pre-reaction complex of the gas-phase protolysis HfCl4 + CH3SH → Hf(CH3S)Cl3 + HCl, singlet by ωB97X-D3(BJ) -> Hf-Cl distance (bond that the reaction breaks) 2.35 Å, Hf-Cl Mayer bond order (bond that the reaction breaks) 1.09, H-S distance (bond that the reaction breaks) 1.34 Å, H-S Mayer bond order (bond that the reaction breaks) 0.94, Hf-S distance (bond that the reaction forms) 2.77 Å, Hf-S Mayer bond order (bond that the reaction forms) 0.43